{"formula": "BeSiN2", "sg": "P-42c", "case": "(102) surface", "xc": "r²SCAN+rVV10", "specific surface energy [J m⁻²]": 3.30}
{"formula": "(201)-oriented monoclinic Ta5Nb4Ni28 surface", "sg": "C2/m", "case": "spin-unpolarized", "xc": "r2SCAN meta-GGA", "specific surface energy [J m⁻²]": 2.88}